DFT results

r2SCAN+rVV10 run on PdCaCl6 (P-31c, #163) finished: calculated least direct gap = 1.87 eV
DFT-r2SCAN run on InPd3Ca2 (R-3m, #166), (01-12) face, half a plane of PdIn termination above Ca finished: outer atoms move out from slab middle (Pd) = -0.31 Å, outer atoms move out from slab middle (In) = 0.01 Å